| crystal | case | theory | remark | stable charge with the Fermi level at the VBM of GaN [e] | stable charge with the Fermi level at the CBM of GaN [e] |
|---|---|---|---|---|---|
| an N vacancy with added H near the interface of Si3N4 on the polar faces of GaN | 1.4 Å into the GaN from interface 1, the Ga face, (0001), of GaN against Si3N4 | HISS | one site in one model; shallow levels aren't counted; the passivant doesn't stay bonded at the defect; the defect moves or rebonds away from this site; a charge that is stable in HSE06 wasn't tried in r2SCAN; its depth differs with its charge | 4 | -2 |
| an N vacancy near the interface of SiO2 on GaN(1-100) | 3.3 Å into the GaN from interface 1, at a site bonded to 4 Ga | r2SCAN | one site in one model; shallow levels aren't counted | 3 | 1 |